monoclinic Ga3InMg3 in C2/m, monoclinic was studied in r²SCAN, where its formation enthalpy equals -0.05 eV/atom.
monoclinic MnAgBr6 in C2/m, monoclinic was studied in r²SCAN+U+rVV10, where its formation enthalpy equals -0.46 eV/atom.
Within r²SCAN+rVV10, monoclinic U2Tl3LiS6 in C2/m, monoclinic is found to have a formation enthalpy of -1.28 eV/atom.
Within r²SCAN+rVV10, monoclinic TaRbS3 in P2_1/m, monoclinic is found to have a formation enthalpy of -1.32 eV/atom.
Within r²SCAN+rVV10, orthorhombic ordered BaSb0.5As0.5 in Cmcm, orthorhombic is found to have a formation enthalpy of -1.21 eV/atom.
tetragonal Sn4InPt3Ba2 in P-4m2, tetragonal was studied in r²SCAN, where its formation enthalpy equals -0.78 eV/atom.
tetragonal In8PtY2 in P4/mmm, tetragonal was studied in r²SCAN, where its formation enthalpy equals -0.54 eV/atom.
Within r²SCAN+U, tetragonal URb3F8 in I4/mmm, tetragonal is found to have a formation enthalpy of -3.46 eV/atom.